Calculated properties

* clean (10$\bar{1}$0) surface of GaN, surface Ga atom (bonded to 3 N, and to N of the adsorbate; level with the adsorbate-free surface's top heavy atom) beside intact adsorbed SiH3(NiPr2), coverage 1.01 per nm²: PBEsol ΔSCF on r2SCAN+rVV10 geometries (remark: its lab check passed, but had no case like this; its calibration, in a metal, may not carry over; at best metastable, as a reacted form is lower) Ga 2p3/2 core ionization energy (relative to the vacuum level of the surface with no adsorbate, calibrated using one experimental peak) 1121.84 eV